Calculated properties

Crystal	Space group	System	Functional	Remark	Result
Ag2AlGaSr	Imm2, No. 44	-	r²SCAN	-	density of states within about 0.2 eV of the Fermi level 0.362 states/eV per atom; Drude plasma energy (mean over directions) 5.105 eV; resistivity times mean free path, ρλ (mean over directions) 16.35 10⁻¹⁶ Ω m²
O3Sr2Zn	Immm, No. 71	-	r²SCAN	-	energy of formation -2.45 eV/atom
VW3	P4/mmm, No. 123	-	PBEsol	-	volume 15.0 Å³/atom
AlCoMn2	P4mm, No. 99	-	LDA	doubtful: it includes the strain energy of another functional's geometry	energy of formation 0.10 eV/atom
silver(III) oxide	Fdd2, No. 43	-3% equibiaxial strain in (100), other strain components zero	r²SCAN	-	theoretical smallest direct gap 0.995 eV
ordered Ta0.5Nb0.5Au4	Cmmm, No. 65	-	r²SCAN	-	lowest optical phonon at the zone centre (negative if imaginary) 46.84 cm⁻¹
ordered Sn0.5Ge0.25Si0.25	R3m, No. 160	(0001) in-plane biaxial strain of +1.5%	GFN1-xTB (tight binding)	-	energy relative to the unstrained cell 3.854 meV/atom; mean in-plane stress, positive in tension 1.374 GPa
SnGe	F-43m	-	r²SCAN	-	volume 28.8 Å³/atom
CoH6Y	R-3m, No. 166	-	PBEsol	-	lowest optical phonon at the zone centre (negative if imaginary) 92.72 cm⁻¹; mean electronic relative permittivity 9.191; long-wavelength refractive index (mean over directions) 3.032; birefringence (extraordinary less ordinary index) 0.124
TiPtCu	P4/nmm	-	PBEsol	-	resistivity times mean free path, ρλ (along c) 22.27 10⁻¹⁶ Ω m²
MnScAlS2Se2	P1	-	r²SCAN	-	energy of formation -1.35 eV/atom
Pt7Ni2	P-31m	at 5 GPa	r²SCAN	-	lattice constant a 4.735 Å; lattice constant c 6.616 Å; density 19.17 g/cm³; mean distance to the nearest neighbour 2.647 Å; shortest distance from Pt to its first shell of neighbours 2.644 Å; longest distance from Pt to its first shell of neighbours 2.849 Å